According to r2SCAN+U+rVV10, FeSeCl7 in P1, no. 1 has a bulk modulus of 13 GPa.
According to r2SCAN, nickel tin selenide (Ni2SnSe3) in P-3m1, no. 164 has a bulk modulus of 61 GPa.
At the r2SCAN level, AlGaCo2Fe2Mn2 in P-4m2, no. 115 shows a bulk modulus of 130 GPa.
At the r2SCAN level, cerium thorium oxide (Ce3ThO8) in Pm-3m, no. 221 shows a bulk modulus of 192 GPa.
According to r2SCAN+rVV10, CdZnTeSe in R3m has a bulk modulus of 53 GPa.
According to r2SCAN, the Gd-Pd compound GdPd3 in Pm-3m, no. 221 has a bulk modulus of 135 GPa.
According to r2SCAN, iron rhodium zinc boride (FeRh18Zn10B8) in P4/mbm, no. 127 has a bulk modulus of 218 GPa.
At the r2SCAN level, the Hf-Ga compound HfGa2 in I4_1/amd, no. 141 shows a bulk modulus of 115 GPa.
According to r2SCAN+rVV10, CrGeSe3 in R-3, no. 148 has a bulk modulus of 38 GPa.
At the r2SCAN level, the Ba-Pd-Sn compound Ba2Pd2Sn in Fdd2, no. 43 shows a bulk modulus of 43 GPa.
According to r2SCAN, strontium zirconium niobium oxide (Sr2ZrNbO6) in Fm-3m, no. 225 has a bulk modulus of 177 GPa.
At the r2SCAN+rVV10 level, ZrHTeI in R3m, no. 160 shows a bulk modulus of 37 GPa.
According to r2SCAN, strontium copper zinc fluoride (SrCuZnF6) in C2, no. 5 has a bulk modulus of 57 GPa.
At the r2SCAN level, Sc5Co4Ag in P4/mmm shows a bulk modulus of 95 GPa.
According to r2SCAN, the Sr-Au-Zn-Sn compound Sr2AuZnSn2 in P-6m2, no. 187 has a bulk modulus of 46 GPa.
According to r2SCAN+rVV10, PtS4F in P-1, no. 2 has a bulk modulus of 24 GPa.